Calculated properties

## Ta2PdS6, isolated sheet
DFT-PBE results
workfunction: 5.46 eV